DFT results

r2SCAN meta-GGA predicts that an O atom (bonded to 2 In, 1 Ga and 1 Zn; 3.18 Å from the defect) at an O vacancy (charge +2; the missing O was bonded to 2 In and 2 Ga; nearest metals In at 2.2 Å, Ga at 2.3 Å, Ga at 2.4 Å, In at 2.7 Å and Ga at 3.3 Å) in a-InGaZnO<sub>4</sub> (remark: such values missed their lab check; a learned potential made the glass) has an oxygen-17 quadrupolar coupling C_Q of 2.17 MHz and an electric field gradient asymmetry parameter of 0.22. r2SCAN meta-GGA predicts that an O atom (bonded to 2 Ga and 1 Zn; 3.52 Å from the defect) at interstitial H (charge -1; as a hydroxyl; nearest metals Ga at 2.4 Å, Ga at 2.6 Å, Ga at 2.9 Å, Zn at 3.0 Å and Ga at 3.1 Å) in amorphous Ga-Zn mixed oxide with a molar Ga-to-Zn ratio of 2:1 (remark: such values missed their lab check; a learned potential made the glass; metals trap two of the electrons) has an oxygen-17 quadrupolar coupling C_Q of 4.70 MHz and an electric field gradient asymmetry parameter of 0.24. HSE06 on r2SCAN geometries gives an O atom (bonded to 3 Ga; 3.80 Å from the defect) at an O vacancy (charge 0; the missing O was bonded to 3 Ga; nearest metals Ga at 1.5 Å, Ga at 1.7 Å, Ga at 1.9 Å, Ga at 3.6 Å and Ga at 3.6 Å) in amorphous In-Ga mixed oxide with a molar In-to-Ga ratio of 1:5 (remark: such values missed their lab check; a learned potential made the glass) an oxygen-17 quadrupolar coupling C_Q of 5.46 MHz. r2SCAN meta-GGA predicts that an O atom (bonded to 2 Ga and 1 Zn; 2.74 Å from the defect) at an O vacancy (charge +2; the missing O was bonded to 2 Ga and 1 Zn; nearest metals Ga at 1.6 Å, Ga at 2.4 Å, Zn at 2.8 Å, Ga at 3.4 Å and Ga at 3.6 Å) in amorphous Ga-Zn oxide (Ga:Zn = 5:1) (remark: such values missed their lab check; a learned potential made the glass) has an oxygen-17 quadrupolar coupling C_Q of 5.69 MHz and an electric field gradient asymmetry parameter of 0.30. r2SCAN meta-GGA gives an O atom (neighbours Ga at 1.82 Å (which has 4 O), Ga at 1.86 Å (4 O), Ga at 1.95 Å (6 O); 3.97 Å from the defect) at interstitial H (charge -1; as H on metal; nearest metals Ga at 1.5 Å, Ga at 2.5 Å, Ga at 2.8 Å, Ga at 3.2 Å and Ga at 3.4 Å) in a-Ga<sub>2</sub>O<sub>3</sub> (remark: such values missed their lab check; a learned potential made the glass; usually not the lowest form at this charge) an oxygen-17 quadrupolar coupling C_Q of 5.65 MHz and an electric field gradient asymmetry parameter of 0.39. HSE06 on r2SCAN geometries gives an O atom (bonded to 3 In; 3.75 Å from the defect) at an O vacancy (charge +2; the missing O was bonded to 3 In; nearest metals In at 2.2 Å, In at 2.4 Å, In at 2.6 Å, In at 3.0 Å and In at 3.4 Å) in a-In<sub>2</sub>O<sub>3</sub> (remark: such values missed their lab check; a learned potential made the glass) an oxygen-17 quadrupolar coupling C_Q of 3.63 MHz. HSE06 on r2SCAN geometries gives an O atom (bonded to 4 Zn; 3.44 Å from the defect) at an O vacancy (charge 0; the missing O was bonded to 1 Ga and 3 Zn; nearest metals Zn at 1.4 Å, Ga at 1.6 Å, Zn at 2.4 Å, Zn at 2.6 Å and Zn at 3.3 Å) in a-In–Ga–Zn–O with cation ratio In:Ga:Zn = 1:3:6 (remark: such values missed their lab check; a learned potential made the glass; includes a lasting rearrangement of the glass) an oxygen-17 quadrupolar coupling C_Q of -1.85 MHz. HSE06 on r2SCAN geometries predicts that an O atom (bonded to 1 In, 2 Ga and 1 Zn; 3.86 Å from the defect) at interstitial H (charge -1; as H on metal; nearest metals Ga at 1.7 Å, Ga at 1.9 Å, Ga at 2.8 Å, Ga at 2.9 Å and In at 3.3 Å) in a-In–Ga–Zn–O with cation ratio In:Ga:Zn = 3:2:1 (remark: such values missed their lab check; a learned potential made the glass; usually not the lowest form at this charge) has an oxygen-17 quadrupolar coupling C_Q of -2.87 MHz.